Simulation summary

Formula & Method & Most stable charge with Fermi level in mid gap [e] \\
\hline
substitutional Re at the W site in a freestanding 2H-WSe$_{2}$ monolayer under a tensile biaxial strain of 2% & r2SCAN+rVV10 & 1 \\